At the GGA-PBEsol level, a neutral N vacancy defect in Hf5CN4 in I4/m, tetragonal (30-atom cell) shows an average outward displacement of the defect's nearest neighbors of 0.053 Å and a maximum host-atom displacement of 0.067 Å.
At the LDA level, the (11-20) surface of InAlPSb in R3m (10.7 Å film) (remark: doubtful: it includes the strain energy of another functional's geometry) shows an E_surf of 0.70 J/m².
According to r²SCAN, a neutral Ge vacancy defect (site 2 of 3) in ordered Si0.5Ge0.5 in C2/m, monoclinic (36-atom cell) has an average outward displacement of the defect's nearest neighbors of -0.222 Å and a maximum host-atom displacement of 0.321 Å.
At the GGA-PBEsol level, the (101) facet of bismuth oxytelluride (Bi2O2Te) in I4/mmm, tetragonal (7.6 Å film) shows an E_surf of 0.50 J/m².
According to r²SCAN, a sheet of PbSe has an effective mass of electrons of 0.14 m₀.
In experiments on TiO2 (brookite, Pbca), the mean surface energy is 1 J/m² (calorimetry). According to GGA-PBEsol, brookite titanium dioxide(010) (13.9 Å film) (remark: doubtful: it includes the strain energy of another functional's geometry) has an E_surf of 1.06 J/m².
At the PW91 level, ScAuGe in P4/nmm, tetragonal (remark: doubtful) shows a density of states N(E) averaged over approximately E_F ± 0.2 eV of 0.392 states/eV per atom.
Measurements on bulk Sb2Se1.5Te1.5 (alloy) find an optical gap of 0.09 eV (optical properties). According to HSE06@PBE, a nanosheet of ordered Sb2Se1.5Te1.5 in Pm, monoclinic (2 layers) has a calculated band gap of 0.56 eV.
At the GGA-PBEsol level, Zn2Al3 in Immm, orthorhombic shows an E_form of 0.03 eV/atom.
At the GLLB-SC level, arsenic triselenide (As2Se3) in C2/m, monoclinic shows a m_h* (harmonic average over directions) of 0.283 m₀.
At the vdW-DF-C09 level, P at the O position in osmium dioxide (OsO2) in P4_2/mnm, tetragonal (1 in 16) (remark: doubtful: it includes the strain energy of another functional's geometry) shows an energy of substitution of 3.97 eV.
According to SevenNet-l3i5+D3(BJ) (machine-learned potential), BaSrTiSnO6 in I-4 has an atomic volume of 13.2 Å3/atom.
At the LDA level, Pb at the Bi position in bismuth tetratitanate (Bi2Ti4O11) in C2/m, monoclinic (1 in 4) (remark: doubtful: it includes the strain energy of another functional's geometry) shows an energy of substitution of 1.13 eV.
According to HSE, Mg2SnSiN4(100) in I-4, tetragonal (4.7 Å film) has a calculated band gap of 1.78 eV.
At the PW91 level, Ba6SiGeI4(010) in Fdd2, orthorhombic (7.1 Å film) shows an EA of 1.20 eV.
According to GGA-PBE, InAgTe2(100) in P-42_1m, tetragonal (11.0 Å film) has an EA of 4.66 eV.